First-principles data

Within r2SCAN, monoclinic Al4Y2Sr6O15 (C2, No. 5) (remark: signs depend on the cell's orientation) is found to have a Pockels coefficient (r22) of 1.94 pm/V, a Pockels coefficient (r41) of 0.45 pm/V, a Pockels coefficient (r32) of -0.43 pm/V, a Pockels coefficient (r61) of -0.38 pm/V, a Pockels coefficient (r12) of 0.32 pm/V and a Pockels coefficient (r52) of -0.16 pm/V.
tetragonal Mg2SrBaF8 (I-4, No. 82) was studied in r2SCAN, where its electron Frohlich coupling equals 5.62 and its mean longitudinal polar phonon equals 36 meV.